Computed values

- ordered Cd0.5Zn0.5Te (space group No. 115), Ag interstitial (Ag_{i}): r2SCAN+rVV10 binding energy of an extra silver atom to the host lattice -2.03 eV, change in cell volume induced by one extra silver atom 21.3 Å³